Computed values

compound & space group & case & theory & result \\
\hline
tetragonal AlGa$_3$La$_2$Pt$_4$ & P-4m2 & neutral missing Pt atom (VPt) (site 2 of 3), supercell size: 30 atoms & r2SCAN+rVV10 & average DOS within approximately ±0.4 eV of the Fermi level 0.588 states/eV per atom \\
trigonal In$_2$La$_2$NiPt$_3$ & P3m1 & (11-20) face, 11.4 Å thick & r2SCAN+rVV10 & average DOS within approximately ±0.2 eV of the Fermi level 0.481 states/eV per atom \\
tetragonal Al$_2$CrGa & I4/mmm & - & PBEsol+DMFT & largest paramagnetic-state d-shell local moment at long times 1.656 Bohr magnetons; instantaneous d-shell moment (maximum over sites) 2.480 Bohr magnetons \\
Cu3Ge & P63/mmc & neutral Ge vacancy, 24-atom cell & LDA & average DOS within approximately ±0.4 eV of the Fermi level 0.274 states/eV per atom \\